Computed values

* Na2Sn3Br8 (C2/m): hybrid DFT (HSE06) calculated E<sub>g</sub>^dir 3.12 eV, calculated band gap including spin-orbit coupling 3.05 eV, calculated minimum vertical band gap in the presence of SOC 3.05 eV
* C<sub>10</sub>H<sub>20</sub>CuN<sub>2</sub>O<sub>4</sub> (P1): r2SCAN+rVV10 net spin moment 0.03 Bohr magnetons per atom
* alpha-quartz-type GaAsO<sub>4</sub>: hybrid DFT (HSE06) calculated E<sub>g</sub>^dir 5.49 eV, calculated band gap including spin-orbit coupling 5.41 eV
* MnZn<sub>5</sub> (P4/mmm): DFT (r2SCAN) calculated VBM–CBM gap 0.00 eV